Calculated properties

r²SCAN gives the Ru-Cl pair (Ru on Cu's site and Cl on Cu's site) in Cu in Fm-3m (108-site supercell, 4.49 Å apart, on lattice sites 4.37 Å apart, sharing 2 host neighbours) a change in relaxation volume upon pair formation of -0.1 Å3, a greatest distance moved by a host atom of 0.10 Å, a q$_{Bader}$(Ru) of -0.25 e, a d$_{min}$(Ru-Cu) of 2.54 Å, a Ru off-site displacement of 0.01 Å and a q$_{Bader}$(Cl) of -0.61 e. r²SCAN gives the Mg-O pair (Mg on Al's site and interstitial O) in Al in Fm-3m (108-site supercell, 3.34 Å apart, sharing 2 host neighbours, O beside 4 Al) a change in relaxation volume upon pair formation of 0.3 Å3, a greatest distance moved by a host atom of 0.15 Å, a q$_{Bader}$(Mg) of 1.49 e, a d$_{min}$(Mg-Al) of 2.84 Å, a Mg off-site displacement of 0.03 Å and a q$_{Bader}$(O) of -1.86 e.